[MS0] RhPd₃ [No. 65]: volume = 14.3 Å^3/atom
[DFT-PBEsol] Au2PSe [R-3m]: volume = 18.2 Å^3/atom
[PET-MAD-S 1.6 (machine-learned potential)] InGa3Al4N8 [P3m1], +2.25% uniaxial strain along [0001]: volume = 11.5 Å^3/atom
[rev-vdW-DF2] WOBr₂I₂ [No. 1]: volume = 28.7 Å^3/atom